Computed values

Sn2Ba3(02-21) slab (R-3, No. 148) | r²SCAN | surface energy 0.46 J/m2
Mn24BrF47 (P1, No. 1) | r2SCAN+U | magnetic moment 0.00 μB/atom